Calculated properties

Formula	Symmetry	Theory	Result
LaSmNI2Br	C2/m	r2SCAN+rVV10	hole density of states mass 5.5 m_e; effective density of valence states at 300 K 3.2e+20 per cm³; distance to the next valence band 0.12 eV
TaS₃	C2/m	r2SCAN+rVV10	mean Bader charge (Ta) 2.06 e; mean Bader charge (S) -0.69 e
SnMgSr	P6̄2m	DFT (r2SCAN)	interband ε2 (0.5 eV) 1.8; interband ε2 (0.75 eV) 1.4; interband ε2 (1 eV) 1.9; interband ε2 (1.25 eV) 4.3; interband ε2 (1.5 eV) 28; interband ε2 (2 eV) 31
CaMg4V3O12	Cc	r2SCAN+U	nearest neighbours (V–O) 1.71 Å; nearest neighbours (Mg–O) 2.01 Å; nearest neighbours (Ca–O) 2.29 Å